{"formula": "InSnSiN3", "sg": "P21", "xc": "r2SCAN+rVV10", "formation energy from the elements [eV/atom]": -0.48}
{"formula": "Ag4WO5", "sg": "P4212, no. 90", "xc": "HSE06", "formation energy from the elements [eV/atom]": -0.89}
{"formula": "AuHf2O5", "sg": "P21/c, no. 14", "xc": "r2SCAN+U", "formation energy from the elements [eV/atom]": -2.88}
{"formula": "Cu4SnTe4", "sg": "I-4", "case": "no spin", "xc": "r2SCAN+rVV10", "formation energy from the elements [eV/atom]": 0.08}